Simulation summary

We ran r2SCAN+U on monoclinic NiBa2PoO6 (C2/m, no. 12) and found that its formation energy per atom is -1.97 eV/atom.